compound	case	theory	remark	result
amorphous In-Ga-O with In:Ga = 2:1	In atom (neighbours O at 2.12, 2.14, 2.15, 2.16 and 2.25 Å; nearest metal In at 3.21 Å; 4.45 Å from the defect) at an O vacancy (charge +1; the missing O was bonded to 2 In and 1 Ga; nearest metals In at 1.8 Å, In at 2.1 Å, Ga at 2.6 Å, Ga at 3.2 Å and Ga at 3.4 Å)	LAK on r2SCAN geometries	a learned potential made the glass; this form is never the stable one in HSE06	local s spin magnetization inside the PAW sphere 0.002 electrons; α minus β p-electron population in the atom's PAW sphere -0.001 electrons; on-site d spin population (PAW sphere) 0.001 electrons
180° polarization domain wall on (21-30) in wurtzite-structure Ga0.935Sc0.065N	IDB* with kinks 2.5 u.c. apart, migration step = shift of the existing kinks, one random sample, N = 216 sites	PBEsol on r2SCAN+rVV10 geometries	not checked against measurements	wall energy 313 mJ/m²
Si(100)-2×1 surface saturated with H–Si–Si–OH dimers, all oriented the same way within a row	surface O atom (bonded to H and Si, and to Hf of the adsorbate; 0.1 Å below the adsorbate-free surface's top heavy atom) beside intact adsorbed Hf(OMe)4, adsorbate coverage of 0.85 per nm²	PBEsol ΔSCF on r2SCAN+rVV10 geometries	its lab check passed, but had no case like this	O 1s binding energy (referenced to the vacuum level of the adsorbate-free surface, calibrated to one measured line) 537.31 eV
clean copper (111) surface	reaction [C5H4N]* + HfI4 → I* + [C5H4N]HfI3* at a full inhibitor layer of pyridine (bound by pyridine → C5H4N* + ½ H2; 4.7 per nm²), lateral cell area: 1.48 nm²	optB88-vdW//r2SCAN+rVV10	not checked against measurements; a higher saddle may lie on the way; from a constrained structure, not a true saddle	apparent activation energy relative to the separated reactants 2.08 eV; reaction barrier from the adsorbed state 2.85 eV
loss of F⁻ from RuFCl3 on gas-phase electron attachment to leave neutral RuCl3	-	ωB97M-V//ωB97X-D3(BJ)	not checked against measurements; a ground state's spin is unsure	thermochemical threshold at 0 K -0.10 eV
amorphous phase of In-Ga-Zn-O with 2:1:1 cation stoichiometry	O atom (bonded to 2 In and 2 Zn at 1.92 to 2.17 Å), undefected host, quenched structure no. 1	r2SCAN	such values missed their lab check; a learned potential made the glass; the sign means little, as η is near 1	NQCC C_Q for ¹⁷O 1.48 MHz; EFG tensor asymmetry 0.97
gaseous IrCp(CO)(NMe3)⁻	doublet, in loosely held pieces, anion of: carbonyl(cyclopentadienyl)(trimethylamine)iridium	ωB97X-D3(BJ)	-	Ir partial atomic charge (Hirshfeld) -0.11 e; net Hirshfeld spin population at the Ir site 0.64
amorphous In-Zn-O with In:Zn = 5:1	O atom (bonded to 3 In; to 3 In and 1 Zn without the defect; 2.49 Å from the defect) at interstitial H (charge -1; as H on metal; nearest metals Zn at 1.6 Å, In at 1.9 Å, In at 2.9 Å, Zn at 3.1 Å and In at 3.5 Å)	r2SCAN	not checked against measurements; a learned potential made the glass; usually not the lowest form at this charge; without the cell's charged background, about 0.2 eV higher per unit of positive charge; with the core hole its sign may differ	initial-state O 1s binding energy relative to the average for oxygen in the defect-free film 0.09 eV; initial-state O 1s core-level binding energy shift relative to the same atom in the defect-free structure -0.28 eV